Simulation summary

With r²SCAN, we obtain for tetragonal RbBr2F11 (I4/mcm) an electron density of states mass of 4.7 m_e, an effective density of conduction states at 300 K of 2.6e+20 per cm³, a distance to the next conduction band of 0.07 eV, a hole mass of 25 m_e, a hole density of states mass of 19 m_e and an effective density of valence states at 300 K of 2.1e+21 per cm³.
Calculations on K2Ag2BaCl6 (C2/m) with r2SCAN+rVV10 yield an electron density of states mass of 0.51 m_e, an effective density of conduction states at 300 K of 9.2e+18 per cm³, a distance to the next conduction band of 1.60 eV, a hole mass of 3.3 m_e, a hole density of states mass of 3.4 m_e and an effective density of valence states at 300 K of 1.6e+20 per cm³.
With r2SCAN+rVV10, we obtain for triclinic C15H13N3OS2 (P-1) an electron density of states mass of 3.8 m_e, an effective density of conduction states at 300 K of 1.9e+20 per cm³, a distance to the next conduction band of 0.12 eV, a hole mass of 7.3 m_e, a hole density of states mass of 7.7 m_e and an effective density of valence states at 300 K of 5.4e+20 per cm³.
With r²SCAN, we obtain for trigonal Cs3RbCd2H8 (P-3m1) an electron density of states mass of 1.4 m_e, an effective density of conduction states at 300 K of 4.2e+19 per cm³, a distance to the next conduction band of 0.20 eV, a hole mass of 1.5 m_e, a hole density of states mass of 1.8 m_e and an effective density of valence states at 300 K of 5.9e+19 per cm³.
Calculations on triclinic Ba3Nb2O2(PO4)4 (P-1) with r²SCAN yield an electron density of states mass of 14 m_e, an effective density of conduction states at 300 K of 1.4e+21 per cm³, a distance to the next conduction band of 0.00 eV, a hole mass of 3.9 m_e, a hole density of states mass of 3.8 m_e and an effective density of valence states at 300 K of 1.9e+20 per cm³.
With r2SCAN+rVV10, we obtain for triclinic C22H32N2O5 (P1) an electron density of states mass of 4.6 m_e, an effective density of conduction states at 300 K of 2.5e+20 per cm³, a distance to the next conduction band of 0.46 eV, a hole mass of 6.5 m_e, a hole density of states mass of 10 m_e and an effective density of valence states at 300 K of 8e+20 per cm³.
With r2SCAN+rVV10, we obtain for Mg2GeI6 (P-31m) an electron density of states mass of 2.2 m_e, an effective density of conduction states at 300 K of 8.1e+19 per cm³, a distance to the next conduction band of 0.00 eV, a hole mass of 1.4 m_e, a hole density of states mass of 2.4 m_e and an effective density of valence states at 300 K of 9.3e+19 per cm³.
With r2SCAN+rVV10, we obtain for C10H11CdNO8 (P-1) an electron density of states mass of 5.5 m_e, an effective density of conduction states at 300 K of 3.2e+20 per cm³, a distance to the next conduction band of 0.12 eV, a hole mass of 18 m_e, a hole density of states mass of 15 m_e and an effective density of valence states at 300 K of 1.4e+21 per cm³.
With r²SCAN, we obtain for orthorhombic GaO (Immm) an electron density of states mass of 0.30 m_e, an effective density of conduction states at 300 K of 4.2e+18 per cm³, a distance to the next conduction band of 2.33 eV, a hole mass of 0.57 m_e, a hole density of states mass of 2.1 m_e and an effective density of valence states at 300 K of 7.6e+19 per cm³.
Calculations on monoclinic Na2HTeSO5F3 (P21/c) with r²SCAN yield an electron density of states mass of 4.0 m_e, an effective density of conduction states at 300 K of 2e+20 per cm³, a distance to the next conduction band of 0.05 eV, a hole mass of 17 m_e, a hole density of states mass of 12 m_e and an effective density of valence states at 300 K of 1.1e+21 per cm³.
Calculations on Eu2MnSi2O7 (P-421m) with r2SCAN+U yield an electron density of states mass of 0.37 m_e, an effective density of conduction states at 300 K of 5.7e+18 per cm³, a distance to the next conduction band of its spin of 1.43 eV, a distance to the conduction bottom of the other spin of 0.06 eV, a distance to the next valence band of its spin of 0.00 eV and a distance to the valence top of the other spin of 2.93 eV.
Calculations on triclinic C14H16F2N2O3 (P-1) with r2SCAN+rVV10 yield an electron density of states mass of 10 m_e, an effective density of conduction states at 300 K of 8.4e+20 per cm³, a distance to the next conduction band of 0.01 eV, a hole mass of 8.2 m_e, a hole density of states mass of 8.4 m_e and an effective density of valence states at 300 K of 6.1e+20 per cm³.